{"formula": "HfGeO4", "sg": "I-4m2, tetragonal", "xc": "DFT-PBEsol", "softest optical mode frequency at q = 0 (negative if unstable) [cm^-1]": 141.6, "mean electronic dielectric constant ε_∞": 4.219, "zero-frequency electronic refractive index (directional average)": 2.054, "extraordinary minus ordinary refractive index": 0.012}
{"formula": "GaAl2BN4", "sg": "Pm, monoclinic", "xc": "DFT-r2SCAN", "softest optical mode frequency at q = 0 (negative if unstable) [cm^-1]": -172.3}
{"formula": "TaHfSe4", "sg": "P-6m2", "case": "on the lattice of TaMoSe4", "xc": "PBE+D3(BJ)", "softest optical mode frequency at q = 0 (negative if unstable) [cm^-1]": 29.20}
{"formula": "Al2AsP", "sg": "P-4m2", "case": "-3% uniaxial strain along [001]", "xc": "DFT (LDA)", "softest optical mode frequency at q = 0 (negative if unstable) [cm^-1]": 113.4}
{"formula": "W2MoTiSi5", "sg": "Cm", "xc": "PET-MAD-S 1.6 (machine-learned potential)", "softest optical mode frequency at q = 0 (negative if unstable) [cm^-1]": 131.8}
{"formula": "ordered Zn0.5Mg0.5O", "sg": "P4/nmm, tetragonal", "xc": "DFT-PBE", "softest optical mode frequency at q = 0 (negative if unstable) [cm^-1]": 13.44}
{"formula": "In2GaSb2As", "sg": "Imm2, orthorhombic", "xc": "MACE-MPA-0 (machine-learned potential)", "softest optical mode frequency at q = 0 (negative if unstable) [cm^-1]": 46.24}
{"formula": "RuCuAl2", "sg": "P4/mmm", "case": "-3% biaxial strain in the (100) plane, other dimensions held", "xc": "DFT-PBEsol", "softest optical mode frequency at q = 0 (negative if unstable) [cm^-1]": 168.5}
{"formula": "GeSiN2O", "sg": "Cm, monoclinic", "case": "(001) plane strained biaxially by -1.5%", "xc": "DFT-PBE", "softest optical mode frequency at q = 0 (negative if unstable) [cm^-1]": 207.4}
{"formula": "cubic CsHgCl3", "sg": "Pm-3m", "case": "+1.5% uniaxial strain along [110]", "xc": "PBEsol+D3", "softest optical mode frequency at q = 0 (negative if unstable) [cm^-1]": 40.22}
{"formula": "spinel Si3N4", "xc": "DFT-PBEsol", "softest optical mode frequency at q = 0 (negative if unstable) [cm^-1]": 309.9, "mean electronic dielectric constant ε_∞": 5.305, "lab value": "Si3N4 (amorphous): electronic permittivity = 3.8"}
{"formula": "perovskite LaScO3", "case": "under uniaxial strain of +1.5% in the [100] direction", "xc": "MACE-MPA-0 (machine-learned potential)", "softest optical mode frequency at q = 0 (negative if unstable) [cm^-1]": 88.09}
{"formula": "InAl2As2Sb", "sg": "Imm2", "xc": "MACE-MPA-0+D3(BJ) (machine-learned potential)", "softest optical mode frequency at q = 0 (negative if unstable) [cm^-1]": 60.12}
{"formula": "Ge6SSe2Te3", "sg": "C2/m, monoclinic", "xc": "PET-OMat-S (machine-learned potential)", "softest optical mode frequency at q = 0 (negative if unstable) [cm^-1]": -110.2}
{"formula": "SnSi4CGe4", "sg": "R3m, rhombohedral", "xc": "PET-OMat-S (machine-learned potential)", "softest optical mode frequency at q = 0 (negative if unstable) [cm^-1]": 40.41}
{"formula": "hcp Mg", "sg": "P6_3/mmc, hexagonal", "case": "(0001) plane strained biaxially by -1%", "xc": "DFT-PBEsol", "softest optical mode frequency at q = 0 (negative if unstable) [cm^-1]": 129.5}
{"formula": "antiperovskite Ca3SnO", "xc": "AM05", "remark": "doubtful", "softest optical mode frequency at q = 0 (negative if unstable) [cm^-1]": 128.7}
{"formula": "Y2AgGa", "sg": "P4/mmm, tetragonal", "case": "P = 3 GPa", "xc": "DFT-PBEsol", "softest optical mode frequency at q = 0 (negative if unstable) [cm^-1]": 102.9}
{"formula": "Na2LiSbO4", "sg": "P-6m2", "case": "-1% biaxial strain in the (0001) plane", "xc": "DFT-PBEsol", "softest optical mode frequency at q = 0 (negative if unstable) [cm^-1]": 105.4}
{"formula": "GeHf5N8", "sg": "F-43m, cubic", "xc": "DFT-PBEsol", "softest optical mode frequency at q = 0 (negative if unstable) [cm^-1]": 61.47, "extraordinary minus ordinary refractive index": 0.000}
{"formula": "Cr3MoO12", "sg": "P4, tetragonal", "xc": "PET-MAD-S 1.6 (machine-learned potential)", "remark": "doubtful: it relaxed to a cell whose proportions differ from the given one's by over 8%", "softest optical mode frequency at q = 0 (negative if unstable) [cm^-1]": -374.0}
{"formula": "ordered Sn0.5Ge0.5O2", "sg": "P2_1/c, monoclinic", "case": "(001) plane strained biaxially by +0.8%", "xc": "PET-MAD-S 1.6 (machine-learned potential)", "softest optical mode frequency at q = 0 (negative if unstable) [cm^-1]": 75.01}
{"formula": "LaLuO3", "sg": "I4/mcm", "xc": "DFT-PBE", "softest optical mode frequency at q = 0 (negative if unstable) [cm^-1]": -210.0}
{"formula": "YLiOTe", "sg": "P3m1, trigonal", "xc": "MACE-MPA-0 (machine-learned potential)", "softest optical mode frequency at q = 0 (negative if unstable) [cm^-1]": 74.09}